Calculated properties

Compound  Symmetry  Functional  Result
FeTiO3  Cc  r²SCAN+U  bulk over shear modulus 2.47; longitudinal sound speed 7.61 km/s; transverse sound speed 3.90 km/s; mean sound speed 4.37 km/s; Debye temperature 593 K; minimum lattice thermal conductivity 1.8 W/(m K)
Sc3SbTe2  Immm  HSE06 hybrid DFT  calculated band gap 0.00 eV
BaSn2S5  Pccn  r²SCAN+rVV10  field gradient Vzz (Ba) 6.19 ×10²¹ V/m²; field gradient's asymmetry (Ba) 0.32; quadrupole coupling size (Ba) 35.3 MHz; highest NQR line (Ba) 18.0 MHz; field gradient Vzz (Sn) 2.59 ×10²¹ V/m²; field gradient's asymmetry (Sn) 0.23
LaNiAgGe2  I-4m2  r2SCAN meta-GGA  unscreened plasma energy of free electrons 4.89 eV; least unscreened plasma energy over polarisations 4.27 eV; lowest plasmon 13.95 eV; sunlight absorbed by an opaque piece 48 %; daylight through a 10 nm film 29 %; width of hyperbolic range 0.00 eV
CaEu3N2H2  Cm  r2SCAN meta-GGA  net moment 2.62 μB/atom
La8CoNi2Ir  P2/m  r2SCAN meta-GGA  reflectance (450 nm) 48 %; reflectance (550 nm) 50 %; reflectance (633 nm) 53 %; reflectance (650 nm) 53 %
B2 CoBe  -  r2SCAN meta-GGA  site moments (Co) 0.51 μB; site moments (Be) -0.03 μB
Fr5Br4Cl  Immm  r²SCAN+rVV10  field gradient Vzz (Cl) 0.49 ×10²¹ V/m²; field gradient's asymmetry (Cl) 0.67; quadrupole coupling size (Cl) 0.976 MHz; highest NQR line (Cl) 0.523 MHz
Zn7Al2  P-31m  r2SCAN meta-GGA  bulk modulus 89 GPa
VCoB  Cmcm  r2SCAN meta-GGA  nearest neighbours (B–B) 1.74 Å; nearest neighbours (Co–B) 2.20 Å; nearest neighbours (V–B) 2.22 Å
Y2IrPd3Ge4  P4mm  r2SCAN meta-GGA  absorption of a small sphere in water (400 to 700 nm) 24 μm²/μm³; absorption of a small sphere in water (700 to 1350 nm) 6.1 μm²/μm³
Tl3OBr  P63/mmc  r²SCAN+rVV10 shifted to the HSE06 gap  refractive index at long wavelengths 2.67; electronic permittivity 7.15; refractive index at 589 nm 3.08; birefringence at long wavelengths 0.208; birefringence at 589 nm 0.323; onset of direct absorption at 1 per μm 1.86 eV